Simulation summary

## CsAuS (Cmcm)
LDA results
cell volume per atom: 30.4 Å³ per atom

## Hg3Zn2SeTe4 (Imm2), neutral Hg-site vacancy (site 2 of 3), supercell of 30 atoms
r2SCAN results
computed largest eigenvalue gap in the neighborhood of the Fermi level: 0.440 eV
computed energy separation between the highest filled and lowest empty states: 0.000 eV

## In3GaAl2P6 (C222)
PET-OMAD-S (machine-learned potential) results
cell volume per atom: 22.7 Å³ per atom

## RbO4Br (Pnma), neutral Br-site vacancy, supercell of 48 atoms
vdW-DF-C09 results
net μ_spin per cell: 3 Bohr magnetons
highest spin moment of any atom: 0.801 Bohr magnetons

## TiMoCoAl (F-43m)
HSE06 results
DOS near EF (about ±0.4 eV): 0.283 states/eV per atom
spin polarization near the Fermi level: 60.83 %
highest spin moment of any atom: 2.057 Bohr magnetons

## Bi2GeO5 (Cm), N substituting for O (site 3 of 4), 1 in 20
PBEsol results
substitutional energy: 4.75 eV

## LiLa2FeO6 (R-3), P replacing Fe, 1 out of 4
HSE06 results
remark: not the ground state
computed largest eigenvalue gap in the neighborhood of the Fermi level: 2.747 eV
computed energy separation between the highest filled and lowest empty states: 2.747 eV
net μ_spin per cell: 9 Bohr magnetons
highest spin moment of any atom: 2.700 Bohr magnetons

## SrCu2O2 (Fddd), Ga replacing Cu, 1 out of 12
PBEsol results
substitutional energy: 0.05 eV

## SnGe12Si3 (Pm), P replacing Ge (site 9 of 12), 1 out of 24
HSE06 results
substitutional energy: 0.70 eV

## Mg4YAg (Pmma)
OFR2 results
computed band-gap energy: 0.00 eV

## Zr2TiPdNi3P4 (Pm)
optPBE-vdW results
remark: doubtful: it includes the strain energy of another functional's geometry
ΔH_mix relative to Zr3PdNi3P4 (Pm) and Ti3PdNi3P4 (Pm): 9.800 meV atom⁻¹

## (11-20)-oriented Rb4SeTe surface (R-3m), 11.6 Å slab
PBEsol results
electron affinity χ: 1.86 eV

## GaSnBi (I4mm)
HISS+SOC results
DOS near EF (about ±0.2 eV): 0.487 states/eV per atom
average band velocity magnitude at EF: 10.28 10⁵ m/s

## fergusonite LuNbO4 (C2/c), Mn replacing Nb, 1 out of 4
PBEsol results
net μ_spin per cell: 2 Bohr magnetons
highest spin moment of any atom: 1.500 Bohr magnetons

## SrMg2Sn4 (P-1), Ga substituting for Sn (site 4 of 4), 1 in 16
PET-MAD-S 1.6 (machine-learned potential) results
substitutional energy: -0.06 eV

## ScPd2Ga (P63/mmc)
r2SCAN+SOC results
DOS near EF (about ±0.2 eV): 0.606 states/eV per atom